Li2ScTiO4 (Imm2) was studied in DFT-HSE06, where its calculated bandgap energy equals 1.8 eV.
tetragonal Al2 As1 Bi1 (I-42d) was studied in DFT-HSE06, where its calculated bandgap energy equals 1.4 eV.
rhombohedral Bi1 Np3 Rb4 S8 (R-3m) was studied in r²SCAN+rVV10, where its calculated bandgap energy equals 0.7 eV.
Within DFT-HSE06, monoclinic O16 P5 Sb2 (Pc) is found to have a calculated bandgap energy of 1.4 eV.
Within DFT-HSE06, InSnTe (R-3m) is found to have a calculated bandgap energy of 0.3 eV.
Within DFT-HSE06, FeTaO4 (Cmmm) is found to have a calculated bandgap energy of 3.3 eV.
NaSeF5 (Pnma) was studied in DFT-r2SCAN, where its calculated bandgap energy equals 5.8 eV.
Within DFT-HSE06, monoclinic K2 Na1 O3 Tl1 (P21/c) is found to have a calculated bandgap energy of 2.7 eV.
orthorhombic Br2 H5 N1 (Imm2) was studied in DFT-HSE06, where its calculated bandgap energy equals 5.7 eV.
orthorhombic Ge3 Ni2 Y2 (Cmcm) was studied in DFT-r2SCAN, where its calculated bandgap energy equals 0.0 eV.
Within DFT-HSE06, triclinic Bi5 Co1 Fe4 O15 (P1) is found to have a calculated bandgap energy of 3.1 eV.
Within DFT-HSE06, C8H14N2O2 (P-1) is found to have a calculated bandgap energy of 4.3 eV.
monoclinic C14H20N2O3 (C2) was studied in DFT-HSE06, where its calculated bandgap energy equals 4.8 eV.
Within DFT-HSE06, monoclinic Ge1 Sc2 Te4 (C2/m) is found to have a calculated bandgap energy of 0.8 eV.
tetragonal O1 P1 Ru1 Y1 (P4/nmm) was studied in DFT-HSE06, where its calculated bandgap energy equals 0.0 eV.
monoclinic C14H10N6O4Zn (Cc) was studied in DFT-HSE06, where its calculated bandgap energy equals 4.4 eV.
Within DFT-HSE06, monoclinic Ag3 Cd1 F7 (Cm) is found to have a calculated bandgap energy of 0.5 eV.
cubic At2 Ra1 (Fm-3m) was studied in DFT-HSE06, where its calculated bandgap energy equals 3.4 eV.
Within DFT-HSE06, monoclinic C17H11MnN5S2 (C2/c) is found to have a calculated bandgap energy of 2.5 eV.
Within r²SCAN+rVV10, rhombohedral Na4 Pa3 Sc1 Se8 (R-3m) is found to have a calculated bandgap energy of 0.1 eV.
orthorhombic Co2 Sc7 Te2 (Imm2) was studied in DFT-r2SCAN, where its calculated bandgap energy equals 0.0 eV.
Within r²SCAN+rVV10, cubic K1 Na2 Sb1 (Fm-3m) is found to have a calculated bandgap energy of 1.5 eV. Experimentally, it has a band gap of 1.0 eV (cubic, AlCu2Mn type, p-type).
tetragonal Ce1 Cu2 O10 Ru1 Sr2 Y1 (I4mm) was studied in DFT-HSE06, where its calculated bandgap energy equals 0.9 eV.
orthorhombic Cs1 H1 Pd1 (Cmcm) was studied in r²SCAN+rVV10, where its calculated bandgap energy equals 1.4 eV.
Within DFT-HSE06, monoclinic K2 Li2 Pu1 S4 (C2/m) is found to have a calculated bandgap energy of 2.1 eV.
rhombohedral Cd1 Mn1 O3 (R-3) was studied in DFT-HSE06, where its calculated bandgap energy equals 3.1 eV.
tetragonal Cs1 F5 Zr1 (P4/mmm) was studied in DFT-HSE06, where its calculated bandgap energy equals 8.2 eV.
rhombohedral O12 Ta1 Y6 (R-3) was studied in DFT-HSE06, where its calculated bandgap energy equals 1.7 eV.
Within DFT-HSE06, rhombohedral As2 Ca1 Ni2 O8 (R-3) is found to have a calculated bandgap energy of 4.8 eV.
rhombohedral Cl8 Co2 Cs1 Pb1 (R-3) was studied in DFT-HSE06, where its calculated bandgap energy equals 0.1 eV.
orthorhombic Co3 Ir1 (Cmmm) was studied in DFT-HSE06, where its calculated bandgap energy equals 0.0 eV.
Within DFT-HSE06, Ti6SiN4 (Cmcm) is found to have a calculated bandgap energy of 0.0 eV.